Q: What does HISS give for an As vacancy near the interface of Al2O3 on cation-terminated In0.5Ga0.5As(001) (4.9 Å beneath interface 1 in In0.5Ga0.5As, upper cation-terminated (001) In0.5Ga0.5As–Al2O3 interface) (remark: one site in one model; a metastable level in HSE06; the same calculation in HSE06 missed its lab check)?
A: The ε(+3/+2) − E_VBM, In0.5Ga0.5As is 0.20 eV.